Calculated properties

formula & symmetry & system & functional & result \\
\hline
ZnMnIrO6 & P-31c & - & r²SCAN+U & highest phonon frequency 714 cm-1; mean phonon frequency 392 cm-1; Debye temperature of the mean phonon frequency 753 K; widest phonon gap 47 cm-1; zero point energy 73.0 meV/atom; isochoric specific heat at 298 K 0.401 J/(g K) \\
Sr3Mn2FeO9 & No. 164 & temperature: 300 K & r²SCAN+U & cubic forces at classical thermal displacements percent of harmonic 18; four phonon percent of heat carrying phonons scattering 11; tunnelling percent of conductivity 12 \\